Q: What does OFR2 give for Hf<sub>3</sub>CN<sub>2</sub> in Immm?
A: The ΔH<sub>f</sub> is -1.8 eV/atom.

Task: estimate the PBEsol result for cesium silver zirconium sulfide (Cs<sub>2</sub>Ag<sub>2</sub>ZrS<sub>4</sub>) in C222.
Answer: ΔH<sub>f</sub> -1.1 eV/atom

Task: estimate the LDA result for ordered In<sub>0.25</sub>Al<sub>0.75</sub>P in Pmm2.
Answer: cell volume per atom 21 Å^3/atom

Task: estimate the SevenNet-l3i5 (machine-learned potential) result for titanium tin antimonide (Ti<sub>6</sub>SnSb<sub>2</sub>) in P-62m (remark: doubtful: it relaxed to a cell whose proportions differ from the given one's by over 8%).
Answer: min. optical phonon freq. at Γ (imag. as negative) 60.41 cm⁻¹